Computed values

[LAK on r2SCAN geometries] amorphous InGaZnO4 (cooled at 270 K/ps), O atom (neighbours Ga at 1.86 Å (which has 4 O), In at 2.14 Å (4 O), In at 2.14 Å (5 O); 2.61 Å from the defect) at an O vacancy (charge +1; the missing O was bonded to 2 In, 1 Ga and 1 Zn; nearest metals Ga at 1.9 Å, Zn at 2.0 Å, In at 2.2 Å, In at 2.3 Å and Ga at 3.7 Å) (remark: a learned potential made the glass; it may ionize in a larger cell; this form is never the stable one in HSE06): spin-up minus spin-down s-electron count in the atomic PAW sphere = 0.013 electrons, p component of the local spin magnetization in the PAW sphere = 0.025 electrons